Calculated properties

* Lu2Co12P7 (space group P-6): DFT-r2SCAN total magnetic moment per atom 0.30 μ_B/atom; vs measured: saturation moment per atom 0.19 μB
* La3MnGa3Ge2 (space group P-62m): DFT-r2SCAN total magnetic moment per atom 0.00 μ_B/atom
* CsCl-type PuRu (space group Pm-3m): DFT-r2SCAN total magnetic moment per atom 2.16 μ_B/atom
* Sc4FeAl3 (space group P4/mmm): DFT-r2SCAN total magnetic moment per atom 0.12 μ_B/atom